DFT results

A neutral silicon-on-germanium antisite (next to 1 Si and 3 Sn) in ordered Sn₀.₅Si₀.₁₂₅Ge₀.₃₇₅ in Pm, monoclinic (supercell of 32 atoms) was studied in GGA-PBEsol, where its theoretical gap between filled and empty levels equals 0.000 eV.